According to HSE06 (relaxed in HSE06), H at an interstitial site in amorphous In-W oxide (In:W = 5:1 at. ratio) (EF = E_CBM, μ = ½E(H2)) (remark: a learned potential made the glass; not checked against measurements; single trapped electrons weren't searched, and may be lower in hybrids) has a standard deviation over sites of the formation energy (charge +1) of 0.24 eV, a standard deviation over sites of the formation energy (charge -1) of 0.30 eV and a standard deviation over sites of the formation energy (charge -1, counting only the hydride at -1) of 0.29 eV.
At the DD-PBE0 level, interstitial H in amorphous In-Al-Zn oxide (In:Al:Zn = 3:1:2) (Fermi level at the conduction band minimum, against ½H2) (remark: a learned potential made the glass; not checked against measurements; some of its traps are shallow in r2SCAN, and may ionise in a larger cell) shows a standard deviation over sites of the formation energy (charge -1) of 0.33 eV.
At the HSE06 (relaxed in HSE06) level, V_O in a-In-Al-O (In:Al = 2:1) (EF = E_CBM, μ = ½E(O2)) (remark: a learned potential made the glass; not checked against measurements) shows a standard deviation over sites of the formation energy (charge +2) of 0.66 eV.
At the HSE06 level, an O vacancy in amorphous Ga-Zn oxide (Ga:Zn = 5:1) (Fermi level at the conduction band minimum, against ½O2) (remark: a learned potential made the glass; not checked against measurements) shows a standard deviation over sites of the formation energy (charge +2) of 0.57 eV.
At the HSE06 level, an O vacancy in amorphous In-Si oxide (In:Si = 5:1) (Fermi level at the conduction band minimum, against ½O2) (remark: a learned potential made the glass; not checked against measurements) shows a standard deviation over sites of the formation energy (charge +2) of 0.79 eV.
According to HISS, Cl occupying the oxygen site in amorphous 1:1:4 In-Ga-Zn oxide (EF = EC, with ½Cl2 and ½O2 as reference states) (remark: a learned potential made the glass; not checked against measurements) has a standard deviation over sites of the formation energy (charge +1) of 0.81 eV.
According to HSE06, a substitutional chlorine impurity (Cl_O) in an amorphous oxide of Ga and Zn in the atomic ratio 1:1 (EF = EC, with ½Cl2 and ½O2 as reference states) (remark: a learned potential made the glass; not checked against measurements) has a standard deviation over sites of the formation energy (charge +1) of 0.33 eV.
At the r²SCAN level, V_O in a-In-Y-O (In:Y = 5:1) (EF = E_CBM, μ = ½E(O2)) (remark: a learned potential made the glass; not checked against measurements; some of its traps are shallow in r2SCAN, and may ionise in a larger cell; at some sites another trap is over 1 eV lower) shows a standard deviation over sites of the formation energy (charge 0) of 1.01 eV.
At the HISS level, V_OH defect (one H inside an O vacancy) in a-In-Sn-Zn-O with In:Sn:Zn = 1:1:1 (EF = EC, with ½O2 and ½H2 as reference states) (remark: a learned potential made the glass; not checked against measurements; some of its traps are shallow in r2SCAN, and may ionise in a larger cell; at some sites another trap is over 1 eV lower) shows a standard deviation over sites of the formation energy (charge -1) of 0.97 eV.